| Formula | Symmetry | Case | Functional | Remark | Result |
|---|---|---|---|---|---|
| ordered Sn$_{0.25}$Ge$_{0.75}$Se$_{0.75}$Te$_{0.25}$ | Pm | under biaxial strain of -0.8% in the (001) plane | DFT-HSE06 | - | computed smallest direct gap 1.079 eV |
| Mg$_{3}$Hf$_{3}$Ir$_{3}$InGa$_{2}$ | Imm2 | - | PET-OMAD-S (machine-learned potential) | - | energy of formation -0.5 eV/atom |
| Y$_{3}$Zn$_{2}$Ga | P$\bar{3}$m1 | - | DFT (LDA) | - | energy of formation -0.5 eV/atom |
| BaSr3O4 | P63/mmc | - | DFT-HSE06 | doubtful: it includes the strain energy of another functional's geometry | energy of mixing from BaO and SrO in the P63/mmc structure 31.36 meV/atom |